At the PBEsol level, polar Pca2₁ HfO₂ containing Lu on 6.25% of cation sites together with compensating O-site vacancies on 1.56% of O sites (Hf₃₀Lu₂O₆₃ SQS (one configuration), (111) film strained biaxially by +2%, collective polarization reversal with role reversal of polar and spacer layers) (remark: not checked against measurements; another path to the same state is lower) shows an energy barrier for polarization reversal of 73.7 meV per formula unit.
According to PBEsol, polar o-phase (Pca21) ZrO₂ containing uncompensated O vacancies at a site concentration of 1.56% (Zr₃₂O₆₃ supercell of a (111) film at -2% biaxial strain, uniform switching path through Pbcm with oxygen crossing the cation planes) (remark: not checked against measurements) has an energy barrier for polarization reversal of 107.8 meV per formula unit, an energy offset of the reversed-polarization state from the starting state, without dopant migration of 0.2 meV per formula unit and a P_s = ΔP/2 along the c axis of 62.9 μC/cm2.
According to HSE06 on r2SCAN+rVV10 geometries, Mg and Ge co-doped wurtzite GaN (16.7% and 16.7% of cation sites, respectively) (unstressed, one Ga₃₂Mg₈Ge₈N₄₈ SQS, +P to −P along the lowest unconstrained path located, 48 f.u. switched) (remark: not checked against measurements) has an energy barrier for polarization reversal of 98.9 meV per formula unit.
At the r2SCAN+rVV10 level, polar Pca2₁ HfO₂ containing La on 6.25% of cation sites together with compensating O-site vacancies on 1.56% of O sites (Hf₃₀La₂O₆₃ SQS (one configuration), (001) film strained biaxially by -2%, collective polarization reversal with role reversal of polar and spacer layers) (remark: not checked against measurements) shows an energy barrier for polarization reversal of 82.0 meV per formula unit, an energy offset of the reversed-polarization state from the starting state, without dopant migration of 42.3 meV per formula unit and a P_s = ΔP/2 along the c axis of 55.0 μC/cm2.